## Ba2IrPtZn6 (Fm-3m), (111) surface, ending in half a plane of Pt over BaZn3
r2SCAN results
work function: 2.88 eV

## MnCoRhGa(111) surface (F-43m), terminated by a half-occupied layer of Co over Mn
r2SCAN results
work function: 4.01 eV

## Ba5Ag2 (C2/c), (110) surface, ending in Ba over Ag
r2SCAN results
outer atoms move out from slab middle (Ba): -0.10 Å

## Cd2SeS(10-10) surface (P3m1), terminated by CdSe over CdS, from the bulk band edges
HSE06 results
electron affinity: 4.71 eV

## corundum (Al2O3), Al-site Hf complexed with O-site F
HSE06 results
net spin moment (charge +2): 0 μB
net spin moment (charge +1): 1 μB
net spin moment (charge 0): 0 μB
net spin moment (charge -1): 1 μB
net spin moment (charge -2): 0 μB

## YCo2AsN(112) surface (Cmcm), terminated by CoAs over YCo
r2SCAN results
surface energy: 1.15 J/m²

## GaP, H at an interstitial site complexed with a vacant Ga site
HSE06 results
transition level above valence band (0/-1): 0.46 eV
transition level below conduction band (0/-1): 1.78 eV
transition level above valence band (-1/-2): 0.77 eV
transition level below conduction band (-1/-2): 1.47 eV

## kesterite-type Cu2ZnGeSe4(102) surface, terminated by Cu2ZnGeSe4 over Cu2ZnGeSe4, from the bulk band edges
r2SCAN results
ionization potential: 5.30 eV

## MgNiIr(011) surface (Imma), terminated by a half-occupied layer of Mg over Ir
r2SCAN results
work function: 4.10 eV

## 3R-WSe2 (R3m), Re on W's site, in the growth that favours it most
r2SCAN+rVV10 with HSE06 band edges results
formation energy with Fermi level at valence band top (charge +1): -0.03 eV
formation energy with Fermi level at valence band top (charge 0): 1.03 eV

## Cu2ZnGeTe3S (Cm), Te-on-S antisite defect, at the defect's most favorable μ limit
r2SCAN+rVV10 with HSE06 band edges results
remark: Its formation energy is below zero at every Fermi level, so either the crystal takes up this defect in bulk, or a competing phase that would limit it isn't listed
formation energy with Fermi level in mid gap: -0.22 eV

## Rb5LiO2Te (P4/mmm), Li-site Ni, at the defect's most favorable μ limit
r2SCAN+rVV10 with HSE06 band edges results
remark: further charges may be stable; Its formation energy is below zero at every Fermi level, so either the crystal takes up this defect in bulk, or a competing phase that would limit it isn't listed
formation energy with Fermi level in mid gap: -0.86 eV